DFT results

1. tetragonal Ag4S5Te [I4/m, #87]: r2SCANh magnetic moment per atom 0.00 μ_B/atom
2. orthorhombic FeNi2(1 1 0) [Immm, #71]: DFT (r2SCAN) r2SCAN-calculated oxygen adsorption energy ΔE_O -0.33 eV
3. Hf8ON2 [C2/m]: DFT (r2SCAN) magnetic moment per atom 0.00 μ_B/atom
4. tetragonal InTeTm2 [P4/mmm, #123]: r2SCAN+rVV10 formation enthalpy -0.83 eV/atom